First-principles data

We ran r2SCAN+rVV10 on a C atom (in C12H31N4W; bonded to N and 3 C; one of 2 alike) of reacted W(NtBu)2(NMe2)2 (turned into C12H31N4W (with H from the slab, on O)) on amorphous Al2O3 with 7.2 OH per nm² (coverage 0.45 per nm²) (remark: one small patch, and a learned potential made the glass; the surface is metastable, as it has a lower form; other products may be lower) and found that its C–N bond length is 1.44 Å, its r(C-C) is 1.53 Å and its z − z(top heavy atom of the adsorbate-free surface) is 3.5 Å. We ran r2SCAN on the Mg–C complex (Mg_Si–C_Si) in beta-silicon nitride (charge 0, C1 symmetry) (remark: further local modes may be missing) and found that its shortest C–N bond length at the defect is 1.316 Å and its net integrated spin magnetization is 0 μB.